Calculated properties

Formula & Symmetry & Case & Method & Remark & Result \\
\hline
triclinic ZnGa$_{2}$SeS$_{3}$ & P1 & (201)-oriented surface, ZnGa$_{2}$SeS$_{3}$ termination above ZnGa$_{2}$SeS$_{3}$, from the bulk band edges & HSE06 & - & ionization potential 7.0 eV \\
rooseveltite (bismuth arsenate) & - & (010)-oriented surface, half a layer of O termination above O, BiO, As, O, O, As, BiO, O, 2 O and O, from the bulk band edges & HSE06 & - & ionization potential 8.6 eV \\
cubic Tl$_{3}$VSe$_{4}$ & I$\bar{4}$3m & small electron polaron & r2SCAN+rVV10 & no self-trapped carrier was found & energy gain of the trapped state over the delocalized state 0.00 eV \\
B2 CoGa & Pm$\bar{3}$m & dilute solid solution of arsenic & r2SCAN & it replaces Ga & solution energy at the solubility limit 0.98 eV; volume change 1.8 Å³ per solute atom \\
tetragonal Cu$_{2}$AlBSe$_{4}$ & I$\bar{4}$ & Eu-for-Cu substitution, site 2c at 0 0.5 0.25, in the growth that favours it most & r2SCAN with HSE06 band edges & further charges may be stable & formation energy (charge +1, Fermi level at VBM) 1.80 eV; formation energy (charge 0, Fermi level at VBM) 4.05 eV \\
orthorhombic HfP$_{2}$S$_{6}$ & Fdd2 & As-for-S substitution, site 16b at 0.01 0.23 0.17, in the growth that favours it most & r2SCAN+rVV10 with HSE06 band edges & - & formation energy (charge +3, Fermi level at VBM) 0.42 eV; formation energy (charge +2, Fermi level at VBM) 0.41 eV; formation energy (charge +1, Fermi level at VBM) 0.81 eV; formation energy (charge 0, Fermi level at VBM) 1.66 eV; formation energy (charge -1, Fermi level at VBM) 3.43 eV \\
zinc-blende GaAs & F-43m & Cu on Ga's site next to a vacancy of As & HSE06 & the host may rearrange around Cu_Ga–v_As(-3) & total magnetic moment in charge state -3 0 μB \\
BiAl2Se4 & P4/nnc & Br on Se's site & r2SCAN+rVV10 with HSE06 band edges & - & (1+/0) level relative to the valence band maximum 2.16 eV; (1+/0) level's depth below the conduction band minimum 0.86 eV \\
Ti6InSn & Amm2 & (100) surface, ending in Ti3Sn over Ti3In & r2SCAN & - & E$_{vac}$ − E$_{F}$ 4.1 eV \\
monoclinic SiSe (silicon monoselenide) & C2 & - & r2SCAN+rVV10 & - & vertical distance between the top and bottom atoms of a layer 3.59 Å; repeat distance per layer in the bulk 6.27 Å; closest interlayer contact distance 3.61 Å \\
monoclinic Zr$_{2}$Nb$_{2}$C$_{3}$ & C2/m & - & r2SCAN & - & Nb–C nearest-neighbor distance 2.17 Å; Zr–C nearest-neighbor distance 2.29 Å \\
trigonal InZrS$_{2}$ & P3m1 & - & r2SCAN+rVV10 & - & computed 1L band gap 0.00 eV \\
monoclinic ZnAl$_{2}$Se$_{2}$S$_{2}$ & C2 & (100)-oriented surface, Se (out of SeS) termination above S (out of SeS) and ZnAl$_{2}$, from the bulk band edges & HSE06 & - & ionization potential 7.6 eV \\
monoclinic YAsP$_{4}$ & P2$_{1}$/m & (010)-oriented surface, half a layer of YAs termination above P, from the bulk band edges & HSE06 & - & ionization potential 5.4 eV \\
β-germanium nitride & - & (11$\bar{2}$0)-oriented surface, half a layer of N termination above Ge & r2SCAN & - & γ$_{surf}$ 1.6 J m-2 \\
perovskite cesium calcium fluoride & - & Y-for-Ca substitution, in the growth that favours it most & r2SCAN with HSE06 band edges & further charges may be stable & formation energy ΔE$_{f}$ with the Fermi level at the center of the bandgap -2.61 eV \\